DFT results

| Formula | Space group | Functional | Bulk modulus B_0 [GPa] |
|---|---|---|---|
| Mg3La2Zn3 | No. 160 | PET-OMAD-S (machine-learned potential) | 46 |
| Ta3Nb3W4Mo4 | No. 65 | PET-MAD-S 1.6 (machine-learned potential) | 169 |